First-principles data

1. NaCl-type potassium hydride: B3LYP calculated least direct gap 4.99 eV